monoclinic In2Ga4As5Sb (space group No. 6), Fe dopant on a Ga site (Fe(Ga)) (site 1 of 4), 1/8 substitution
functional: PBEsol
energy of substitution: 1.7 eV

orthorhombic VNi (space group No. 62)
functional: AM05
density of states within about 0.4 eV of the Fermi energy: 1.064 states/eV per atom

orthorhombic ZrIrSn (space group No. 62)
functional: LDA
remark: doubtful: it includes the strain energy of another functional's geometry
formation enthalpy: -0.6 eV atom⁻¹

hexagonal Pt2Zn3Sn2 (space group No. 194), Ag dopant on a Zn site (Ag(Zn)) (9-fold site), 1/18 substitution
functional: r²SCAN+SOC
density of states within about 0.4 eV of the Fermi energy: 0.269 states/eV per atom